Relaxed structures from a DFT study of the Ga vacancy at the Ga core of the Lomer edge dislocation in GaAs (F-43m)

They can include metastable forms and reference structures, such as a clean host or a free molecule. Learned potentials proposed many of the starting structures, and made any amorphous part.

The defect in the dipole's cell (As280Ga279, charge -3), relaxed in r2SCAN:
559
Lattice="19.9079 -20.1493 -2.0116 19.9108 20.1493 1.9971 0 0 16.0337" pbc="T T T"
Ga 11.927 -1.33 -0.076
Ga 19.953 -17.997 -0.009
As 22.049 -16.563 -0.011
As 18.091 -16.489 -0.007
Ga 24.433 -12.283 -0.011
Ga 20.451 -12.234 -0.009
Ga 16.548 -12.14 -0.008
Ga 12.634 -11.982 -0.005
As 26.507 -10.888 -0.011
As 22.461 -10.801 -0.009
As 10.617 -10.675 -0.006
As 14.64 -10.679 -0.007
As 18.534 -10.749 -0.011
Ga 8.66 -6.661 -0.011
Ga 12.606 -6.67 0
Ga 16.494 -6.554 -0.012
Ga 20.367 -6.467 -0.009
Ga 24.385 -6.457 -0.01
Ga 28.484 -6.394 -0.011
Ga 32.563 -6.396 -0.012
As 10.634 -5.338 -0.025
As 6.732 -5.233 0.01
As 14.502 -5.216 -0.014
As 18.355 -5.032 -0.012
As 22.319 -5.02 -0.011
As 26.367 -4.976 -0.009
As 34.681 -4.979 -0.015
As 30.524 -4.879 -0.012
Ga 9.492 -1.169 0.041
Ga 5.572 -0.812 0.004
Ga 15.675 -0.831 -0.022
Ga 1.547 -0.734 0.001
Ga 19.685 -0.737 -0.011
Ga 23.73 -0.695 -0.007
Ga 37.32 -0.694 -0.016
Ga 27.79 -0.627 -0.011
Ga 33.261 -0.628 -0.012
As 19.558 -19.4 1.995
Ga 18.31 -15.08 1.997
Ga 22.262 -15.138 1.993
As 20.342 -13.656 1.996
As 24.348 -13.738 1.993
As 16.479 -13.518 1.997
Ga 18.533 -9.356 1.994
Ga 22.463 -9.355 1.996
Ga 26.5 -9.398 1.992
Ga 10.619 -9.334 2
Ga 14.631 -9.332 1.998
As 8.615 -8.009 1.995
As 12.625 -8.02 2
As 16.581 -7.931 1.992
As 20.474 -7.896 1.995
As 24.47 -7.921 1.994
As 28.506 -7.891 1.993
Ga 10.633 -4.029 1.996
Ga 6.861 -3.851 2.003
Ga 14.396 -3.875 2
Ga 18.161 -3.624 1.996
Ga 22.131 -3.589 1.994
Ga 26.231 -3.516 1.996
Ga 34.816 -3.517 1.99
Ga 30.525 -3.374 1.992
As 8.81 -2.504 1.993
As 12.456 -2.517 2.003
As 5.13 -2.209 2.003
As 16.115 -2.218 1.992
As 20.049 -2.144 1.995
As 24.062 -2.117 1.997
As 36.99 -2.117 1.988
As 28.22 -2.012 1.993
As 32.829 -2.012 1.992
Ga 8.202 1.921 2.006
Ga 13.071 1.881 1.982
Ga 4.065 2.106 2.005
Ga 17.181 2.091 1.992
Ga 21.192 2.146 1.997
Ga 25.107 2.214 1.994
Ga 35.952 2.216 1.991
Ga 28.791 2.669 1.996
Ga 32.263 2.668 1.989
As 10.62 3.101 1.997
As 6.249 3.47 2.002
As 14.996 3.461 1.997
As 19.097 3.581 1.999
As 23.055 3.657 1.996
As 26.768 3.928 1.995
As 34.286 3.927 1.99
As 30.528 4.267 1.993
Ga 8.598 7.719 2.002
Ga 12.631 7.703 1.997
Ga 16.709 7.854 1.997
Ga 20.691 7.907 1.995
Ga 24.596 8.007 1.996
Ga 28.514 8.166 1.993
As 10.618 9.234 2
As 14.631 9.248 2
As 18.68 9.343 1.997
As 22.608 9.397 1.997
As 26.506 9.469 1.995
Ga 24.643 13.583 1.998
Ga 16.75 13.682 1.999
Ga 20.769 13.678 1.997
As 18.818 15.124 1.999
As 22.788 15.114 1.998
Ga 19.954 -17.997 3.999
As 22.049 -16.563 3.998
As 18.092 -16.489 4.002
Ga 24.434 -12.284 3.997
Ga 20.452 -12.236 4.001
Ga 16.549 -12.141 4.001
Ga 12.634 -11.982 4.003
As 26.507 -10.888 3.995
As 18.535 -10.751 4.001
As 22.462 -10.802 4
As 10.615 -10.678 4.004
As 14.64 -10.679 4.002
Ga 8.644 -6.674 4.005
Ga 12.605 -6.675 4.003
Ga 16.507 -6.569 4.002
Ga 20.374 -6.471 4
Ga 24.389 -6.459 3.999
Ga 28.485 -6.394 3.997
Ga 32.563 -6.396 3.996
As 10.622 -5.36 4.005
As 6.738 -5.219 4.005
As 14.515 -5.234 4.003
As 18.361 -5.037 4.001
As 22.324 -5.022 3.999
As 26.369 -4.977 4.001
As 34.682 -4.979 3.993
As 30.525 -4.879 3.997
Ga 9.417 -1.24 4.005
Ga 11.853 -1.244 4.005
Ga 5.568 -0.81 4.006
Ga 15.687 -0.837 4.002
Ga 1.546 -0.734 4.008
Ga 19.692 -0.741 4.001
Ga 23.733 -0.696 4.002
Ga 37.32 -0.694 3.992
Ga 27.792 -0.628 3.997
Ga 33.261 -0.628 3.997
As 7.765 0.53 4.006
As 13.494 0.525 4.003
As 3.686 0.7 4.008
As 17.555 0.693 4.001
As 21.588 0.746 4.002
As 25.61 0.838 3.999
As 35.447 0.841 3.996
As 29.281 1.332 4
As 31.772 1.33 3.994
Ga 10.616 4.621 4.005
Ga 6.408 4.915 4.006
Ga 14.832 4.899 4.003
Ga 18.883 5.003 4.003
Ga 22.837 5.066 4.001
Ga 26.679 5.3 3.999
Ga 34.376 5.3 3.994
Ga 30.528 5.567 3.997
As 8.585 6.213 4.005
As 12.651 6.202 4.004
As 16.796 6.405 4.004
As 20.803 6.489 4
As 24.665 6.632 4.002
As 28.518 6.831 3.997
As 32.537 6.832 3.996
Ga 10.617 10.74 4.004
Ga 14.636 10.738 4.005
Ga 18.679 10.788 4.001
Ga 22.61 10.791 4.002
Ga 26.524 10.821 3.997
As 16.669 12.219 4.003
As 24.567 12.216 4.003
As 12.636 12.256 4.004
As 20.67 12.253 4.002
Ga 22.987 16.533 4
Ga 19.009 16.558 4.003
As 21.097 18.007 4.001
As 19.559 -19.4 6.003
Ga 18.31 -15.079 6.006
Ga 22.261 -15.137 6.002
As 20.341 -13.656 6.006
As 24.346 -13.738 6.002
As 16.479 -13.518 6.006
Ga 18.533 -9.356 6.007
Ga 22.463 -9.355 6.005
Ga 26.501 -9.399 6
Ga 10.619 -9.334 6.008
Ga 14.631 -9.332 6.007
As 8.616 -8.009 6.016
As 12.625 -8.019 6.007
As 16.581 -7.931 6.011
As 20.474 -7.896 6.006
As 24.471 -7.922 6.004
As 28.506 -7.892 6.001
Ga 10.633 -4.029 6.013
Ga 6.861 -3.851 6.007
Ga 14.395 -3.875 6.006
Ga 18.161 -3.624 6.007
Ga 22.131 -3.589 6.004
Ga 26.231 -3.516 6.005
Ga 34.816 -3.517 5.998
Ga 30.525 -3.374 6.001
As 8.81 -2.504 6.016
As 12.456 -2.517 6.006
As 5.13 -2.209 6.009
As 16.115 -2.218 6.012
As 20.049 -2.144 6.007
As 24.062 -2.117 6.007
As 36.99 -2.117 5.996
As 28.22 -2.012 6.002
As 32.829 -2.012 6.001
Ga 8.202 1.921 6.005
Ga 13.071 1.881 6.025
Ga 4.065 2.107 6.011
Ga 17.181 2.091 6.01
Ga 21.192 2.146 6.008
Ga 25.107 2.214 6.004
Ga 35.952 2.216 6
Ga 28.791 2.669 6.005
Ga 32.263 2.668 5.998
As 10.62 3.101 6.012
As 6.249 3.47 6.01
As 14.996 3.461 6.008
As 19.097 3.581 6.008
As 23.055 3.656 6.004
As 26.768 3.928 6.004
As 34.286 3.927 5.999
As 30.528 4.267 6.001
Ga 8.598 7.719 6.008
Ga 12.632 7.703 6.012
Ga 16.709 7.854 6.011
Ga 20.692 7.907 6.006
Ga 24.599 8.011 6.005
Ga 28.513 8.165 6.002
As 10.618 9.234 6.008
As 14.631 9.249 6.01
As 18.681 9.343 6.006
As 22.609 9.396 6.006
As 26.509 9.475 6.003
Ga 24.651 13.593 6.003
Ga 16.751 13.682 6.007
Ga 20.771 13.679 6.005
As 18.819 15.124 6.007
As 22.79 15.117 6.004
Ga 19.954 -17.998 8.006
As 22.05 -16.563 8.006
As 18.092 -16.489 8.01
Ga 24.433 -12.284 8.006
Ga 20.45 -12.234 8.011
Ga 16.548 -12.14 8.01
Ga 12.633 -11.982 8.012
As 26.506 -10.887 8.004
As 22.461 -10.801 8.01
As 10.617 -10.675 8.014
As 14.64 -10.679 8.012
As 18.533 -10.749 8.013
Ga 8.66 -6.661 8.022
Ga 12.606 -6.67 8.007
Ga 16.494 -6.554 8.015
Ga 20.367 -6.467 8.01
Ga 24.386 -6.458 8.008
Ga 28.484 -6.394 8.006
Ga 32.562 -6.397 8.005
As 10.634 -5.338 8.034
As 6.732 -5.232 8.002
As 14.503 -5.217 8.02
As 18.355 -5.032 8.015
As 22.319 -5.021 8.01
As 26.367 -4.977 8.01
As 34.681 -4.979 8.002
As 30.524 -4.879 8.006
Ga 9.492 -1.168 7.968
Ga 5.572 -0.811 8.008
Ga 15.675 -0.831 8.027
Ga 1.547 -0.734 8.015
Ga 19.685 -0.737 8.013
Ga 23.73 -0.695 8.011
Ga 37.321 -0.694 8
Ga 27.79 -0.627 8.006
Ga 33.261 -0.628 8.005
As 7.769 0.534 8.009
As 13.492 0.518 8.029
As 3.69 0.699 8.015
As 17.552 0.692 8.013
As 21.585 0.745 8.012
As 25.608 0.838 8.008
As 35.448 0.841 8.004
As 29.28 1.331 8.009
As 31.772 1.33 8.003
Ga 10.604 4.625 8.021
Ga 6.407 4.916 8.014
Ga 14.829 4.889 8.022
Ga 18.879 4.999 8.016
Ga 22.835 5.065 8.009
Ga 26.678 5.299 8.009
Ga 34.376 5.299 8.003
Ga 30.528 5.567 8.006
As 8.58 6.218 8.011
As 12.647 6.198 8.014
As 16.792 6.402 8.014
As 20.8 6.486 8.01
As 24.664 6.631 8.008
As 28.517 6.831 8.007
As 32.537 6.832 8.005
Ga 10.616 10.739 8.013
Ga 14.636 10.738 8.014
Ga 18.678 10.788 8.01
Ga 22.611 10.792 8.008
Ga 26.525 10.821 8.01
As 16.668 12.22 8.011
As 24.567 12.217 8.005
As 12.636 12.255 8.013
As 20.669 12.252 8.009
Ga 22.987 16.533 8.008
Ga 19.009 16.558 8.011
As 21.097 18.007 8.009
Ga 11.927 -1.331 8.085
As 8.83 -2.575 9.915
As 19.557 -19.399 10.011
Ga 18.309 -15.079 10.015
Ga 22.261 -15.138 10.011
As 20.341 -13.657 10.014
As 24.346 -13.739 10.01
As 16.478 -13.518 10.014
Ga 22.46 -9.353 10.014
Ga 26.499 -9.399 10.009
Ga 10.626 -9.33 10.018
Ga 14.629 -9.328 10.014
Ga 18.527 -9.348 10.016
As 8.612 -8.017 10.017
As 12.628 -8.01 10.016
As 16.575 -7.921 10.022
As 20.471 -7.893 10.015
As 24.468 -7.921 10.012
As 28.505 -7.891 10.01
Ga 6.835 -3.885 10.01
Ga 14.281 -3.802 9.99
Ga 18.128 -3.609 10.016
Ga 22.118 -3.583 10.013
Ga 26.226 -3.514 10.014
Ga 34.815 -3.518 10.006
Ga 30.523 -3.373 10.01
As 5.131 -2.213 10.012
As 16.079 -2.218 10.032
As 20.03 -2.143 10.017
As 24.054 -2.117 10.016
As 36.99 -2.117 10.005
As 28.216 -2.012 10.011
As 32.829 -2.012 10.009
Ga 8.239 1.955 9.977
Ga 4.069 2.11 10.013
Ga 17.17 2.087 10.027
Ga 21.187 2.146 10.017
Ga 25.104 2.214 10.012
Ga 35.952 2.216 10.008
Ga 28.79 2.669 10.013
Ga 32.262 2.667 10.007
As 10.616 3.105 10.015
As 14.991 3.446 10.021
As 6.254 3.468 10.019
As 19.092 3.574 10.019
As 23.052 3.655 10.013
As 26.767 3.927 10.013
As 34.286 3.926 10.008
As 30.527 4.267 10.01
Ga 8.595 7.721 10.016
Ga 12.63 7.699 10.021
Ga 16.708 7.854 10.017
Ga 20.691 7.908 10.013
Ga 24.596 8.007 10.013
Ga 28.514 8.166 10.011
As 10.618 9.233 10.017
As 14.629 9.247 10.018
As 18.68 9.342 10.013
As 22.608 9.397 10.013
As 26.506 9.469 10.011
Ga 24.643 13.583 10.01
Ga 16.75 13.682 10.015
Ga 20.769 13.678 10.014
As 18.818 15.124 10.014
As 22.789 15.114 10.011
Ga 10.753 -3.997 10.055
Ga 13.115 1.797 10.132
As 12.427 -2.35 10.228
Ga 19.954 -17.998 12.017
As 22.05 -16.564 12.015
As 18.092 -16.489 12.018
Ga 24.432 -12.284 12.014
Ga 20.45 -12.234 12.018
Ga 16.546 -12.139 12.018
Ga 12.635 -11.981 12.02
As 26.505 -10.887 12.014
As 22.461 -10.801 12.017
As 10.618 -10.675 12.021
As 14.639 -10.676 12.019
As 18.533 -10.749 12.017
Ga 8.646 -6.679 12.022
Ga 12.627 -6.658 12.02
Ga 16.468 -6.53 12.019
Ga 20.36 -6.461 12.017
Ga 24.383 -6.457 12.016
Ga 28.482 -6.394 12.014
Ga 32.562 -6.397 12.013
As 10.624 -5.371 12.022
As 6.733 -5.233 12.022
As 14.493 -5.169 12.019
As 18.346 -5.028 12.018
As 22.315 -5.02 12.016
As 26.365 -4.976 12.018
As 34.68 -4.979 12.01
As 30.523 -4.879 12.014
Ga 8.853 -1.499 12.022
Ga 5.524 -0.822 12.023
Ga 15.499 -0.803 12.019
Ga 1.539 -0.739 12.025
Ga 19.638 -0.732 12.017
Ga 23.714 -0.694 12.019
Ga 37.319 -0.695 12.009
Ga 27.785 -0.627 12.014
Ga 33.261 -0.628 12.014
As 13.138 0.231 12.02
As 7.757 0.605 12.022
As 3.675 0.713 12.024
As 17.467 0.657 12.018
As 21.558 0.738 12.019
As 25.598 0.836 12.016
As 35.447 0.841 12.013
As 29.278 1.331 12.017
As 31.77 1.329 12.011
Ga 10.586 4.62 12.021
Ga 6.408 4.917 12.023
Ga 14.835 4.887 12.02
Ga 18.881 5.001 12.02
Ga 22.835 5.065 12.017
Ga 26.678 5.3 12.017
Ga 34.375 5.3 12.011
Ga 30.528 5.567 12.014
As 8.576 6.223 12.022
As 12.645 6.189 12.021
As 16.793 6.403 12.021
As 20.801 6.487 12.017
As 24.664 6.631 12.017
As 28.518 6.831 12.015
As 32.537 6.832 12.013
Ga 10.615 10.739 12.021
Ga 14.635 10.737 12.022
Ga 18.677 10.787 12.018
Ga 22.609 10.79 12.017
Ga 26.52 10.816 12.015
As 16.668 12.219 12.019
As 24.565 12.215 12.015
As 12.635 12.255 12.021
As 20.668 12.252 12.018
Ga 22.983 16.527 12.015
Ga 19.008 16.557 12.019
As 21.097 18.007 12.017
As 12.427 -2.35 13.814
Ga 13.114 1.797 13.908
As 19.559 -19.4 14.02
Ga 18.309 -15.079 14.023
Ga 22.261 -15.138 14.019
As 20.341 -13.656 14.021
As 24.346 -13.738 14.018
As 16.478 -13.518 14.021
Ga 22.46 -9.353 14.021
Ga 26.499 -9.399 14.018
Ga 10.626 -9.329 14.024
Ga 14.629 -9.328 14.025
Ga 18.527 -9.348 14.019
As 8.612 -8.018 14.028
As 12.628 -8.01 14.024
As 16.575 -7.921 14.016
As 20.471 -7.893 14.02
As 24.469 -7.921 14.02
As 28.505 -7.892 14.018
Ga 10.754 -3.996 13.989
Ga 6.834 -3.886 14.035
Ga 14.281 -3.803 14.048
Ga 18.128 -3.609 14.02
Ga 22.118 -3.583 14.018
Ga 26.226 -3.514 14.021
Ga 34.815 -3.518 14.015
Ga 30.523 -3.373 14.017
As 5.131 -2.213 14.034
As 16.079 -2.218 14.007
As 20.03 -2.143 14.018
As 24.054 -2.117 14.022
As 36.99 -2.117 14.013
As 28.216 -2.012 14.018
As 32.829 -2.012 14.018
Ga 4.069 2.11 14.036
Ga 17.17 2.087 14.009
Ga 21.187 2.146 14.021
Ga 25.104 2.214 14.019
Ga 35.952 2.216 14.017
Ga 28.79 2.669 14.021
Ga 32.262 2.667 14.014
As 10.617 3.105 14.028
As 14.99 3.445 14.019
As 6.254 3.468 14.027
As 19.092 3.574 14.021
As 23.052 3.654 14.02
As 26.767 3.927 14.02
As 34.286 3.926 14.015
As 30.527 4.267 14.018
Ga 8.595 7.721 14.027
Ga 12.629 7.699 14.021
Ga 16.708 7.854 14.024
Ga 20.691 7.907 14.021
Ga 24.597 8.008 14.021
Ga 28.514 8.167 14.019
As 10.617 9.233 14.025
As 14.629 9.247 14.025
As 18.68 9.342 14.022
As 22.608 9.396 14.022
As 26.506 9.471 14.02
Ga 24.641 13.584 14.02
Ga 16.749 13.682 14.024
Ga 20.767 13.676 14.022
As 18.818 15.124 14.023
As 22.786 15.114 14.021
As 8.83 -2.575 14.128
Ga 8.24 1.955 14.068
As 7.769 0.533 16.036
As 13.492 0.519 16.011
As 3.69 0.699 16.034
As 17.552 0.692 16.023
As 21.585 0.746 16.026
As 25.608 0.838 16.023
As 35.448 0.841 16.021
As 29.28 1.331 16.025
As 31.772 1.33 16.019
Ga 10.604 4.625 16.022
Ga 6.407 4.916 16.032
Ga 14.828 4.889 16.017
Ga 18.879 4.999 16.024
Ga 22.835 5.064 16.024
Ga 26.678 5.3 16.024
Ga 34.375 5.3 16.02
Ga 30.528 5.567 16.022
As 8.58 6.218 16.033
As 12.647 6.197 16.027
As 16.792 6.401 16.028
As 20.8 6.486 16.024
As 24.663 6.63 16.025
As 28.518 6.831 16.023
As 32.537 6.832 16.021
Ga 10.615 10.74 16.029
Ga 14.635 10.737 16.029
Ga 18.677 10.787 16.026
Ga 22.609 10.79 16.026
Ga 26.52 10.816 16.025
As 16.668 12.219 16.028
As 24.566 12.215 16.025
As 12.635 12.255 16.029
As 20.668 12.252 16.027
Ga 22.982 16.527 16.027
Ga 19.008 16.557 16.028
As 21.097 18.007 16.028
